First-principles data

Within LC-ωPBE-D3(BJ)/SMD//B3LYP-D4, Si–N bond cleavage in SiF₃-NHSiF₃ (silicon nitride cluster model) via acid hydrolysis with aqueous H₃O⁺ (3 further explicit waters, etchant at 1 mol/L, associative path) (remark: this method missed its lab check; probably too high, as the hydronium must stay beside the bond; ωB97M-V's Si-N barriers are far below those from measured etch rates) is found to have a free energy of activation ΔG_act (25 °C, max. rise from reactants or any prior minimum) of 45.6 kJ/mol and a log10(k_Eyring/s⁻¹) per bond at 25 °C with 1 mol/L etchant of 4.8.
Within PBEsol ΔSCF on HSE06 geometries, a C atom (bonded to 3 Si at 1.79 to 1.80 Å; 2.1 Å from the defect's centre; 3.6 Å into the 4H-SiC from the interface) at a Si vacancy (charge -2; spin moment 2 μB; 5.3 Å into the 4H-SiC from the interface) in a stack of SiO2 on 4H-SiC(11-20) (remark: atoms' shifts narrowly missed their lab check; one small model of the interface) is found to have a C 1s ΔBE, initial-state part (with defect minus without, same atom) of -2.05 eV and a final-state (screening) contribution to the C 1s binding energy shift relative to the same atom in the defect-free structure of -0.43 eV.